Computed values

crystal & space group & theory & −ΔE$_{RPA}$ for H$_{2}$ uptake [eV per molecule] \\
\hline
CaIr$_{2}$Zr$_{2}$ & I4/mmm, tetragonal & the RPA on a reaction (on r2SCAN's orbitals) & 2.31 \\
SiTi$_{2}$ & I4/mcm, tetragonal & the RPA on a reaction (on r2SCAN's orbitals) & 1.51 \\